Calculated properties

We ran r²SCAN on Al2AuIn3Sb6 in Pmm2 (constrained to the In3GaAl2Sb6 lattice) and found that its N(E) within ~0.4 eV of EF is 0.354 states/eV per atom.